Simulation summary

bare Ru(0001) surface, reaction [CH2O3S]H* + RuO4 → [CH2O3S]ORuO2(OH)* at a full inhibitor layer of methanesulfonic acid (bound by MeSO3H → CH3SO3* + ½ H2; 5.7 per nm²), simulation cell cross-section 1.57 nm²
functional: rev-vdW-DF2//r2SCAN+rVV10
remark: not checked against measurements; the adsorbed precursor is ionized, so this holds only at about one per cell
activation barrier (from the adsorbed state): 1.45 eV

amorphous phase of InGaZnO₄ (3 K/ps quench), H atom (of a hydroxyl; nearest O at 0.976 and 2.15 Å; its O has Ga at 1.94 Å (which has 4 O), In at 2.29 Å (5 O), In at 2.59 Å (6 O)) at an O vacancy holding two H (charge +2; as one H on metal and a hydroxyl; the missing O was bonded to 2 In, 1 Ga and 1 Zn; nearest metals Ga at 1.9 Å, Zn at 2.1 Å, In at 2.3 Å, In at 2.5 Å and Zn at 3.3 Å)
functional: HSE06 on r2SCAN geometries
remark: such values missed their lab check, which had only other elements; a learned potential made the glass
quadrupole coupling C_Q of ²H: 0.266 MHz
field-gradient asymmetry η: 0.06

F on O's site in amorphous In-Ga oxide (In:Ga = 1:2), at an O site originally bonded to Ga at 1.88 Å, Ga at 1.94 Å, Ga at 2.03 Å, Ga at 2.07 Å, Fermi level at the conduction band minimum, against ½F2 and ½O2
functional: r2SCAN
remark: a learned potential made the glass; not checked against measurements; one site in one model; includes a lasting rearrangement of the glass
formation energy (charge -1): 0.91 eV

the gas-phase ion-pair formation e⁻ + GeMe3(acac) → GeMe2(acac)⁺ + CH3⁻ + e⁻, acac: acetylacetonato
functional: r2SCAN-D4//ωB97X-D3(BJ)
remark: not checked against measurements
thermochemical threshold energy at 0 K: 7.46 eV